Calculations on a free-standing Hf<sub>0.5</sub>Zr<sub>0.5</sub>O<sub>2</sub> slab (parent phase: antipolar orthorhombic Pbca, orientation: (011), cation layers: 12) (Miller indices referred to a 10.0 × 5.2 × 5.1 Å cell, alternating Hf and Zr planes, clean surface) with r2SCAN+rVV10 (remark: not checked against measurements) yield an average bond length d<sub>avg</sub> of O coordinated to 2 metal atoms at the surface with higher E<sub>vac</sub> of 2.01 Å, an average Bader charge of 2-fold cation-coordinated oxygen at the higher-vacuum-level surface of -1.26 e, an average bond length d<sub>avg</sub> of O coordinated to 3 metal atoms at the surface with higher E<sub>vac</sub> of 2.14 Å and an average Bader charge of 3-fold cation-coordinated oxygen at the higher-vacuum-level surface of -1.32 e.